First-principles data

1. half-Heusler MgPtSb [F-43m]: r2SCAN DOS near E_F (about ±0.2 eV) 0.392 states/eV per atom, avg. Fermi velocity v_F 8.480 10⁵ m/s
2. Zr6PtSb2 [No. 189], +1.2% biaxial strain in the (11-20) plane: r2SCAN DOS near E_F (about ±0.2 eV) 0.655 states/eV per atom, E_strained − E_unstrained 4.061 meV atom⁻¹, average in-plane normal stress (+ tensile, − compressive) 2.391 GPa